First-principles data

When the (211) surface plane of BaWO3 (Pm-3m, no. 221) is calculated with r2SCAN+rVV10, the E_vac − EF is 3.43 eV.
We ran r2SCAN+rVV10 on TaNi2Se3 (P21/m, no. 11) and found that its interlayer slip barrier per unit area is 2.59 meV/Å^2 and its sliding energy barrier (higher value if there are two interlayer gaps) is 2.59 meV/Å^2.
When the (11-1) surface plane of Ba4CaZnSi8B4O28 (Cm, no. 8) is calculated with DFT-r2SCAN, the surface formation energy is 1.01 J/m^2.
We ran r2SCAN+rVV10 on CuCdF4 (I4/mcm, no. 140) and found that its computed electronic band gap is 2.10 eV.
We ran DFT-r2SCAN on MnGaGe (Immm, no. 71) and found that its ρ is 6.73 g cm⁻³, its atomization energy per atom is 3.33 eV/atom and its DOS at EF is 0.488 per eV per atom.
When the (10-10) surface plane of Mn2Ge (P63/mmc, no. 194) is calculated with DFT-r2SCAN, the surface formation energy is 1.32 J/m^2.
We ran r2SCAN+rVV10 on Zn2BeO3 (Imm2) and found that its enthalpy of formation is -2.06 eV/atom.
We ran DFT-r2SCAN on ErAgW2O8 (C2/m) (remark: 4f moments left out) and found that its total magnetic moment per atom is 0.00 Bohr magnetons per atom.
When GdScO3 (Pnma, no. 62) is calculated with r2SCAN+rVV10, the enthalpy of formation is -3.88 eV/atom.
When Zr4Sb2O11 (C2/c, no. 15) is calculated with DFT-r2SCAN, the bulk elastic modulus is 103 GPa.
We ran a fit to the RPA's screening (on r2SCAN's bands) on Cs2GeTe3O12 (R-3m, no. 166) and found that its inverse screening length is 1.38 Å⁻¹.
We ran HSEsol on Rb24BaCd7I40 (I-4m2, no. 119) and found that its volume per atom is 44.2 Å³/atom.